{"compound": "Al5As3Sb2", "space_group": "Imm2, orthorhombic", "system": "biaxial ε_∥ = +2%, (001) plane", "method": "DFT (PBEsol)", "lowest ω_opt(Γ) (< 0 if imaginary) [1/cm]": 56.85, "directionally averaged lattice thermal conductivity κ_L at 300 K [W/m·K]": 25.44, "mean phonon thermal conductivity κ_ph at 300 K, excluding phonon-isotope scattering [W/m·K]": 25.71}
{"compound": "Pd3NbMg2", "space_group": "P4/mmm, tetragonal", "method": "MACE-MPA-0 (machine-learned potential)", "elastic tensor component C44 [GPa]": 73.60, "Poisson's ratio (Voigt–Reuss–Hill average)": 0.303, "polycrystalline P-wave velocity [km/s]": 4.903, "speed of sound (shear waves, polycrystal) [km/s]": 2.605, "Debye temperature Θ_D from the average sound velocity [K]": 342.9}